## a shorted capacitor of polar (Pca21) Hf0.5Zr0.5O2 (001) between Ti-ended TiN(111) electrodes, 8 cation planes thick, ordered alloy, rock-salt TiN strained to fit the film, abrupt single-domain model, polarization counted from cubic fluorite, with 1/2 H added for each outermost cation at its top interface, polarized toward the top interface, at the interface that the polarization points away from
r2SCAN+rVV10 results
remark: not checked against measurements
areal density of contacts between hafnium in the film and titanium in the electrode: 13.9 per nm²
minimum distance between Hf in the film and Ti in the electrode: 2.95 Å
average Hf(film)–Ti(electrode) contact distance: 3.47 Å